{"formula": "Sb₂TeSe₂", "sg": "No. 166", "case": "orbitals: Sb Se Te", "xc": "r²SCAN+D4", "monolayer CBM Te(p) fraction [%]": 0.00}